First-principles data

r²SCAN predicts that tetragonal lanthanum rhodium platinum germanide La2Rh3PtGe4 (P-4m2) has an average Bader volume of La of 20.7 Å^3, an average Bader volume of Rh of 19.8 Å^3, an average Bader volume of Pt of 22.2 Å^3 and an average Bader volume of Ge of 16.2 Å^3.